crystal	system	functional	remark	result
pristine Mo(110)	C atom (bonded to 2 H, O and C) of intact adsorbed BuOH, coverage 0.89 per nm²	r²SCAN+rVV10	-	C–H bond length 1.09 angstrom; C–O bond length 1.45 angstrom; d(C–C) 1.51 angstrom; perpendicular height above the outermost heavy atom of the adsorbate-free substrate 3.4 angstrom
O-covered Ir(111) (0.25 ML, fcc sites, 2×2)	C atom (bonded to H, C and N, and to O of the surface) of intact adsorbed pyrrole, coverage 0.98 per nm²	r²SCAN+rVV10	a bond of the surface opens	C–H bond length 1.10 angstrom; d(C–C) 1.54 angstrom; C–N bond length 1.56 angstrom; d(C–O_surf) 1.34 angstrom; perpendicular height above the outermost heavy atom of the adsorbate-free substrate 1.3 angstrom
dried amorphous SiO2 substrate with exposed, strained silicon sites and 1.4 × 10¹⁴ free OH groups per cm²	C atom (bonded to 2 H and 2 C; C-C 1.52 Å) of intact adsorbed BuPO3H2, coverage 0.69 per nm²	r²SCAN+rVV10	one small patch, and a learned potential made the glass; the surface is metastable, as it has a lower form; at best metastable, as a reacted form is lower	C–H bond length 1.10 angstrom; perpendicular height above the outermost heavy atom of the adsorbate-free substrate 3.0 angstrom
clean (100) facet of the cubic polymorph of TaN (distorted structure)	C atom (in C5H7O; bonded to H and 2 C) of reacted acetylacetone (enol) (split into C5H7O (on Ta) and OH (on Ta)), coverage 0.65 per nm²	r²SCAN+rVV10	the thin slab distorts; the surface is metastable, as it has a lower form; other products may be lower	C–H bond length 1.09 angstrom; d(C–C) 1.40 angstrom; perpendicular height above the outermost heavy atom of the adsorbate-free substrate 2.6 angstrom
bare non-crystalline InGaZnO4	C atom (in CH3Zn; bonded to 3 H and Zn) of reacted ZnMe2 (split into CH3Zn (on O) and CH3 (on In)), coverage 0.86 per nm²	r²SCAN+rVV10	one small patch, and a learned potential made the glass; other products may be lower	C–H bond length 1.09 angstrom; C–Zn bond length 1.93 angstrom; perpendicular height above the outermost heavy atom of the adsorbate-free substrate 0.5 angstrom
O(2×2)/Ru(0001) surface with hcp-site O at 1/4 ML coverage	C atom (in C8H10O2Ru; bonded to 3 H and C; one of 2 alike) of the adsorbed product of the step Ru(dmbd)(CO)3 → Ru(dmbd)(CO)2* + CO* (dmbd = 2,3-dimethylbutadiene), coverage 0.99 per nm²	r²SCAN+rVV10	the product may have lower forms	C–H bond length 1.09 angstrom; d(C–C) 1.50 angstrom; perpendicular height above the outermost heavy atom of the adsorbate-free substrate 3.0 angstrom
pristine (-111) facet of m-HfO2	C atom (in C3H10NSi; bonded to 3 H and Si; one of 3 alike) of reacted SiMe3(NHSiMe3) (split into C3H9Si (on O) and C3H10NSi (on Hf)), coverage 0.76 per nm²	r²SCAN+rVV10	other products may be lower	C–H bond length 1.09 angstrom; C–Si bond length 1.87 angstrom; perpendicular height above the outermost heavy atom of the adsorbate-free substrate 3.5 angstrom
clean p(2×2)-reconstructed Si0.5Ge0.5(100) surface with asymmetric dimers	C atom (bonded to H and 2 C; one of 3 alike) of intact adsorbed pyridine, coverage 0.82 per nm²	r²SCAN+rVV10	one random arrangement of the alloy	C–H bond length 1.08 angstrom; lower end of the C–C bond-length range 1.38 angstrom; d_max(C–C) 1.39 angstrom; perpendicular height above the outermost heavy atom of the adsorbate-free substrate 3.2 angstrom
clean RuAl(110)	C atom (in C10H9Ru; bonded to H, 2 C and Ru, and to Ru of the surface) of reacted RuCp2 (split into C10H9Ru (on Al and Ru) and H (on Ru)), coverage 1.00 per nm²	r²SCAN+rVV10	other products may be lower	C–H bond length 1.11 angstrom; lower end of the C–C bond-length range 1.43 angstrom; d_max(C–C) 1.46 angstrom; C–Ru bond length 2.24 angstrom; d(C–Ru_surf) 2.38 angstrom; perpendicular height above the outermost heavy atom of the adsorbate-free substrate 2.4 angstrom
(2×1)-reconstructed Si(100) surface with each dimer atom capped by one F	C atom (in C5H13AlO; bonded to 3 H and C; one of 2 alike) of reacted AlMe2(OiPr) (turned into C5H13AlFO (with F from the slab, on Si)), coverage 0.85 per nm²	r²SCAN+rVV10	other products may be lower	C–H bond length 1.09 angstrom; d(C–C) 1.51 angstrom; perpendicular height above the outermost heavy atom of the adsorbate-free substrate 1.6 angstrom
F-terminated amorphous Al2O3 (7.2 F nm⁻²)	C atom (bonded to 2 H, C and S) of intact adsorbed EtSH, coverage 0.90 per nm²	r²SCAN+rVV10	one small patch, and a learned potential made the glass; the surface is metastable, as it has a lower form; a bond of the surface opens	C–H bond length 1.09 angstrom; d(C–C) 1.51 angstrom; C–S bond length 1.83 angstrom; perpendicular height above the outermost heavy atom of the adsorbate-free substrate 1.6 angstrom
CoSi2(111) without adsorbates, its outer trilayer consisting of one Co plane between two Si planes	C atom (bonded to 3 H and C; one of 2 alike) of intact adsorbed HNEt2, coverage 0.91 per nm²	r²SCAN+rVV10	-	C–H bond length 1.09 angstrom; d(C–C) 1.51 angstrom; perpendicular height above the outermost heavy atom of the adsorbate-free substrate 3.3 angstrom
gaseous (1,3-cyclohexadiene)(methylcyclopentadienyl)iridium (Ir(MeCp)(chd))	C atom (bonded to H, 2 C and Ir; C-C 1.44 Å, C-Ir 2.18 Å; one of 2 alike), isolated molecule	r²SCAN+rVV10	-	C–H bond length 1.08 angstrom
pristine (001) facet of C54-type TiSi2	C atom (bonded to 3 H and C; one of 2 alike) of intact adsorbed iPrOH, coverage 0.64 per nm²	r²SCAN+rVV10	the thin slab distorts; the surface is metastable, as it has a lower form	C–H bond length 1.09 angstrom; d(C–C) 1.51 angstrom; perpendicular height above the outermost heavy atom of the adsorbate-free substrate 3.9 angstrom
pristine W(110)	C atom (in C8H23HfN4; bonded to 3 H and N; one of 7 alike) of reacted Hf(NMe2)4 (split into C8H23HfN4 (on W) and H (on W)), coverage 0.88 per nm²	r²SCAN+rVV10	other products may be lower	C–H bond length 1.10 angstrom; C–N bond length 1.47 angstrom; perpendicular height above the outermost heavy atom of the adsorbate-free substrate 3.0 angstrom
bare NiSi(010), in the setting Pnma, whose b is the shortest axis	C atom (bonded to H and 2 C, and to Si of the surface) of intact adsorbed Pt(MeCp)Me3, coverage 0.89 per nm²	r²SCAN+rVV10	the thin slab distorts; the surface is metastable, as it has a lower form; partly dissociated, with a bond stretched by over 18%; at best metastable, as a reacted form is lower	C–H bond length 1.10 angstrom; lower end of the C–C bond-length range 1.46 angstrom; d_max(C–C) 1.49 angstrom; d(C–Si_surf) 1.97 angstrom; perpendicular height above the outermost heavy atom of the adsorbate-free substrate 1.9 angstrom
gaseous tris(N,N'-diisopropylformamidinato)indium (In(iPr-fmd)3)	C atom (bonded to H, N and 2 C; one of 6 alike), isolated molecule	r²SCAN+rVV10	-	C–H bond length 1.10 angstrom; C–N bond length 1.45 angstrom; lower end of the C–C bond-length range 1.52 angstrom; d_max(C–C) 1.53 angstrom
pristine Cu(111)	C atom (bonded to H and 2 C; one of 4 alike) of intact adsorbed benzotriazole, coverage 1.14 per nm²	r²SCAN+rVV10	-	C–H bond length 1.08 angstrom; lower end of the C–C bond-length range 1.38 angstrom; d_max(C–C) 1.40 angstrom; perpendicular height above the outermost heavy atom of the adsorbate-free substrate 3.2 angstrom
bare Rh(111)	C atom (bonded to H and 2 C, and to Rh of the surface) of intact adsorbed acetylacetone (enol), coverage 1.01 per nm²	r²SCAN+rVV10	-	C–H bond length 1.09 angstrom; lower end of the C–C bond-length range 1.44 angstrom; d_max(C–C) 1.47 angstrom; d(C–Rh_surf) 2.17 angstrom; perpendicular height above the outermost heavy atom of the adsorbate-free substrate 2.1 angstrom
bare AlN(10-10)	C atom (bonded to H and 2 C, and to Al of the surface) of intact adsorbed MgCp2, coverage 1.08 per nm²	r²SCAN+rVV10	partly dissociated, with a bond stretched by over 18%	C–H bond length 1.11 angstrom; lower end of the C–C bond-length range 1.41 angstrom; d_max(C–C) 1.45 angstrom; d(C–Al_surf) 2.35 angstrom; perpendicular height above the outermost heavy atom of the adsorbate-free substrate 2.0 angstrom